First-principles data

According to r²SCAN, NpAuN (P4/nmm, #129) has a ρλ product along the least favorable axis of 228 ×10⁻¹⁶ Ω m² and a spin polarization of the current of 61 %.
At the r²SCAN level, Os4UB4 (I41/acd, #142) shows a largest magnetic moment from the spin density integrated over an atomic sphere of 1.68 μ_B, an average spin splitting in the highest 1 eV of occupied states of 0.037 eV, an average spin splitting in the lowest 1 eV of unoccupied states of 0.030 eV, a maximal spin polarization P of the charge current of 9 % and an energy difference E_non-AM − EAM between the most stable non-altermagnetic and altermagnetic orders of 4.9 meV per magnetic atom.
At the r²SCAN level, Cu3P4S3Br3 (Pnma) shows a nearest-neighbour bond length d(P–S) of 2.09 Å, a nearest-neighbour bond length d(Cu–P) of 2.15 Å and a nearest-neighbour bond length d(Cu–Br) of 2.44 Å.
At the r²SCAN level, MoAl2Sr3O9 (P-3m1, #164) shows an EFG Vzz (Al) of 0.63 ×10²¹ V/m², an Al-site field-gradient asymmetry parameter of 0.00, an abs(CQ) for Al of 2.23 MHz, a position of the highest-frequency peak in the aluminum NQR spectrum of 0.668 MHz, an EFG Vzz (Mo) of 0.38 ×10²¹ V/m² and a Mo-site field-gradient asymmetry parameter of 0.00.
At the r²SCAN level, anatase-type tin(IV) oxide (I41/amd, #141) shows an energy separation between the two highest valence bands of 0.00 eV.
According to r²SCAN, Rh5NiMg6 (Immm, #71) (remark: metallic, and in good metals electrons carry most of the heat) has a Pugh's ratio B/G of 1.92, a longitudinal wave velocity of 5.53 km/s, a shear-wave speed cs of 3.06 km/s, an average speed of sound of 3.41 km/s, a characteristic Debye temperature Θ of 416 K and a minimum lattice contribution to the thermal conductivity of 1.1 W/m-K.
At the r²SCAN level, AuCaBa (P21/c, #14) shows an average Ba Bader charge of 1.11 e, an average Ca Bader charge of 1.09 e and an average Au Bader charge of -2.20 e.
According to HSE, V2OF5 (Pc) has a computed lowest direct bandgap of 2.84 eV.
At the r²SCAN level, Zn3Cu3Ni2 (P-62m, #189) shows a ρλ product along the least favorable axis of 11.1 ×10⁻¹⁶ Ω m².
At the r2SCAN+U level, PdCoTeO6 (P-31c, #163) shows a number of electrons in occupied 3d states per Co atom of 7.1, a band center ε_3d − E_VBM of occupied Co states of -2.65 eV, a number of electrons in occupied 4d states per Pd atom of 7.9, a band center ε_4d − E_VBM of occupied Pd states of -3.94 eV, a number of electrons in occupied 5s states per Te atom of 0.7 and a band center ε_5s − E_VBM of occupied Te states of -9.89 eV.
According to HSE, BiAuBa4I2 (P2/m, #10) has a computed energy gap of 0.00 eV.
At the r²SCAN level, Zn3LiRb4F12 (Im-3m, #229) shows a computed energy gap of 0.00 eV.
According to HSE, PuVO5 (C2/c) has a computed lowest direct bandgap of 2.44 eV.
At the r²SCAN level, GaAg2La2 (C2/m, #12) shows a real relative permittivity (n² − k²) at 633 nm of -7.0 and an absorptive part ε2 of the complex permittivity for 633 nm light of 15.
According to r²SCAN, Ru2FeCr (Amm2, #38) has a ΔHf of 0.17 eV per atom.
At the r²SCAN level, SnHfF6 (C2/m, #12) shows an EFG Vzz (Hf) of 0.18 ×10²¹ V/m², a Hf-site field-gradient asymmetry parameter of 0.13, an abs(CQ) for Hf of 14.7 MHz, a position of the highest-frequency peak in the hafnium NQR spectrum of 3.14 MHz, an EFG Vzz (Sn) of 0.144 ×10²¹ V/m² and a Sn-site field-gradient asymmetry parameter of 0.06.